| Formula | Symmetry | System | Method | Remark | Highest zone-center phonon frequency [cm⁻¹] |
|---|---|---|---|---|---|
| MgHg2S3 | P3m1 | - | r2SCAN meta-GGA | without LO-TO splitting | 362 |
| Pb2SSe | C2/m | (001) biaxial strain, ε∥ = -3%, ε⊥ = 0 | PET-OMAD-S (machine-learned potential) | without LO-TO splitting | 221 |